When a vacuum-separated Hf<sub>0.5</sub>Zr<sub>0.5</sub>O<sub>2</sub> (112) slab containing 5 cation planes and constructed from the tetragonal structure (space group P42/nmc) (indexed on a 3.6 × 3.6 × 5.2 Å cell, Hf and Zr in alternate planes, bare) is calculated with LDA on r2SCAN+rVV10 geometries (remark: not checked against measurements; the film left that phase as it relaxed, and what it became depends on the search), the surface excess energy per unit area relative to the parent crystal, averaged over both sides is 1.808 J/m², the energy with respect to the bulk monoclinic (P21/c) phase is 912.3 meV per cation and the vacuum-level difference ΔE<sub>vac</sub> between the two sides (absolute value) is 0.00 eV.

When a free-standing (101) film of 6 cation layers cut from polar orthorhombic (Pmn21) HfO2 (indexed on a 3.4 × 5.1 × 3.8 Å cell, bare, faces named by its polarization as cut) is calculated with PBEsol in Quantum ESPRESSO on r2SCAN+rVV10 geometries (remark: not checked against measurements; the film left that phase as it relaxed, and what it became depends on the search), the surface excess energy per unit area relative to the parent crystal, averaged over both sides is 1.250 J/m².

When a free-standing (010) film of 2 cation layers cut from polar orthorhombic (Pca21) ZrO2 (polar axis c, in-plane lattice relaxed, with areas as cut, bare) is calculated with PBEsol on r2SCAN+rVV10 geometries (remark: not checked against measurements; the film left that phase as it relaxed, and what it became depends on the search), the surface excess energy per unit area relative to the parent crystal, averaged over both sides is 0.702 J/m², the energy with respect to the bulk monoclinic (P21/c) phase is 639.6 meV per cation and the vacuum-level difference ΔE<sub>vac</sub> between the two sides (absolute value) is 0.00 eV.